First-principles data

Si7C (P-43m), neutral vacant Si site (VSi), Wyckoff 4e, x = 0.22, y = 0.22, z = 0.22, silicon-rich growth conditions; r²SCAN; formation energy before relaxation: 3.45 eV
A15 Mo3Si (Pm-3n), Mo_Si–Si_Mo double antisite, charge: 0; r²SCAN; formation energy of a close antisite pair: 3.24 eV